rhombohedral ordered In0.2Al0.8Sb [R3m, no. 160] was studied in PBE (remark: doubtful), where its mean electronic relative permittivity equals 14.52 and its long-wavelength refractive index (mean over directions) equals 3.811.

Within PBE+D3(BJ), orthorhombic BeBrCl [Ima2, no. 46] is found to have a mean electronic relative permittivity of 2.869 and a long-wavelength refractive index (mean over directions) of 1.694.

Within PBE, TiSiN2O [Cm] is found to have a mean electronic relative permittivity of 5.364.

spinel ZnRh2O4 was studied in PBE (remark: doubtful), where its mean electronic relative permittivity equals 8.919 and its long-wavelength refractive index (mean over directions) equals 2.986.